When an O atom (bonded to 1 In and 2 Ga; 2.28 Å from the defect) at an O vacancy holding two H (charge +2; as one H on metal and a hydroxyl; the missing O was bonded to 1 In, 1 Ga and 2 Zn; nearest metals Ga at 1.8 Å, In at 2.1 Å, Zn at 2.4 Å, Zn at 2.5 Å and In at 3.5 Å) in amorphous InGaZnO₄ quenched at 270 K/ps is calculated with HSE06 on r2SCAN geometries (remark: such values missed their lab check; a learned potential made the glass; the sign means little, as η is near 1), the quadrupole coupling C_Q of ¹⁷O is 3.80 MHz.